Simulation summary

[LDA] In2Ni2BiSb (P-4m2) (remark: doubtful: it includes the strain energy of another functional's geometry): energy of mixing ΔE_mix (reference states: InNiSb and InNiBi, both in space group F-43m) = 0.605 meV per atom